VCoGe (1 0 0) surface (Pnma), 11.9 Å film | DFT (r2SCAN) | surface energy 2.2 J/m2
IrCo2Ag (11-20) surface (R-3m), 5.3 Å film | DFT-PBEsol | surface energy 2.2 J/m2
IrBiO4 (0 0 1) surface (P2_1/c), 3.7 Å film | MACE-MPA-0 (machine-learned potential) | surface energy 0.6 J/m2
TiTa2Te4 (1 1 0) surface (C2/m), 3.5 Å film | optPBE-vdW (remark: doubtful: it includes the strain energy of another functional's geometry) | surface energy 0.8 J/m2
RhSbO4 (P21/c), (010) surface, 6.9 Å film | BLYP (remark: doubtful: it includes the strain energy of another functional's geometry) | surface energy 0.9 J/m2
VPd2Zn (1 1 0) surface (P4/mmm), 5.8 Å film | DFT (r2SCAN) | surface energy 1.9 J/m2
Co3Pt4Cu (1 1 0) surface (P4/mmm), 9.5 Å film | r²SCAN+rVV10 (remark: doubtful: it includes the strain energy of another functional's geometry) | surface energy 2.5 J/m2
RbY2TlS4 (P-6m2), (11-20) surface, 4.0 Å film | DFT (r2SCAN) | surface energy 0.5 J/m2
dimagnesium tricarbide (1 0 0) surface (C2/m), 9.3 Å film | mBEEF | surface energy 1.7 J/m2
RaPo3 (P4/mbm), (100) surface, 12.3 Å film | DFT-PBEsol | surface energy 0.3 J/m2
Ag5Cu4 (0 1 0) surface (Fmmm), 8.1 Å film | r²SCAN+D4 (remark: doubtful: it includes the strain energy of another functional's geometry) | surface energy 1.5 J/m2
Y2Pd2In (1 0 0) surface (P4/mbm), 11.5 Å film | DFT (r2SCAN) | surface energy 1.4 J/m2
Co2PdNi3 (0 1 0) surface (C2/m), 11.4 Å film | hybrid DFT (HSE06) (remark: doubtful: it includes the strain energy of another functional's geometry) | surface energy 1.6 J/m2
VFeGa (1 1 0) surface (I4mm), 6.0 Å film | r²SCAN+rVV10 | surface energy 2.2 J/m2
V2W7 (10-10) surface (P-3m1), 11.4 Å film | PET-MAD-S 1.6 (machine-learned potential) | surface energy 3.7 J/m2
Ti3MoRh (0 0 1) surface (Cmcm), 8.8 Å film | vdW-DF-C09 (remark: doubtful: it includes the strain energy of another functional's geometry) | surface energy 2.6 J/m2